{"compound": "Nb6PtB7", "space_group": "C2/c", "system": "far pair", "method": "r2SCAN", "shortest Pt···Pt pair distance d_min [Å]": 4.338}
{"compound": "Ir14PtAl3", "space_group": "Pm", "system": "close pair", "method": "r2SCAN", "shortest Pt···Pt pair distance d_min [Å]": 2.726}